First-principles data

r2SCAN+U gives KV2(PO4)3 [#9] a VB effective density of states at 300 K of 6.7e+20 per cm³, an energy separation to the next valence band of the same spin of 0.00 eV and a ΔE to VB top of opposite spin of 0.85 eV. r2SCAN+rVV10 predicts that PuSbI6 [#5] has a VB effective density of states at 300 K of 2.2e+21 per cm³, an energy separation to the next valence band of the same spin of 0.14 eV and a ΔE to VB top of opposite spin of 0.46 eV.